{"formula": "GeAs4Se8", "sg": "F-43m", "xc": "r²SCAN+rVV10", "electron density-of-states effective mass [m_e]": 0.52, "effective density of states in the conduction band at room temperature [cm⁻³]": 9.4e+18, "energy offset of the second conduction band from the first [eV]": 1.18, "hole effective mass m_p* [m_e]": 0.56, "m_dh* [m_e]": 2.5, "effective density of states in the valence band at room temperature [cm⁻³]": 1e+20}
{"formula": "CaLa2Cu", "sg": "P4mm", "xc": "r2SCAN", "real dielectric function ε_1(633 nm)": -13, "dielectric loss factor ε″ at 633 nm wavelength": 18}
{"formula": "Li2BeSiS4", "sg": "I-4", "xc": "r2SCAN", "ratio of bulk to shear moduli (K/G)": 1.90, "compressional wave velocity [km/s]": 6.64, "v_t [km/s]": 3.70, "mean sound velocity v_m [km/s]": 4.12, "Debye temp. [K]": 469, "amorphous limit of the lattice thermal conductivity [W/m·K]": 1.1}
{"formula": "Cs2PuS3", "sg": "P21/m", "xc": "r²SCAN+rVV10", "average electron effective mass [m_e]": 26.00}
{"formula": "NaMn7O12", "sg": "Im-3", "xc": "r²SCAN+U", "O local moment [μB]": -0.04}
{"formula": "Zn2(TeO3)Cl2", "sg": "Pccn", "xc": "r²SCAN+rVV10", "electric field gradient V_zz at Te [×10²¹ V/m²]": -47.1, "Te-site field-gradient asymmetry parameter": 0.11}
{"formula": "Rb3Au3Cl8", "sg": "C2/c", "xc": "r²SCAN+rVV10", "G-modulus [GPa]": 6.7, "Young's modulus [GPa]": 18.1, "Poisson ratio": 0.35, "ρ [g/cm^3]": 4.88, "bulk modulus [GPa]": 19.9, "elastic anisotropy index Aᵁ": 1.3}
{"formula": "Ba2EuCmO6", "sg": "Fm-3m", "xc": "r2SCAN", "average net Bader charge per Ba atom [e]": 1.60, "average net Bader charge per Eu atom [e]": 2.04, "mean net Bader charge per curium atom [e]": 2.30, "average net Bader charge per O atom [e]": -1.26}
{"formula": "Nb5Al2Sb", "sg": "I4/mcm", "xc": "r2SCAN", "calculated band-gap energy (incl. SOC) [eV]": 0.00}
{"formula": "Mg7Ga4", "sg": "P-6m2", "xc": "r2SCAN", "free-carrier plasma frequency [eV]": 5.34, "root-mean-square Fermi velocity [×10⁵ m/s]": 8.88, "bulk resistivity × electron mean free path [×10⁻¹⁶ Ω m²]": 17.0, "ħω_p,min [eV]": 3.95, "maximum plasma frequency [eV]": 7.38, "ρλ along the most favorable axis [×10⁻¹⁶ Ω m²]": 10.4}
{"formula": "CrCo2Zn2", "sg": "I4/mmm", "xc": "r2SCAN", "reflectance at 450 nm [%]": 60, "reflectance at 550 nm [%]": 57, "reflectance at 633 nm [%]": 57, "reflectance at 650 nm [%]": 56}
{"formula": "HfZrNiSi2", "sg": "C2/m", "xc": "r2SCAN", "abs. cross section per particle volume (small sphere in water, 400–700 nm) [μm²/μm³]": 13, "abs. cross section per particle volume (small sphere in water, 700–1350 nm) [μm²/μm³]": 5.2}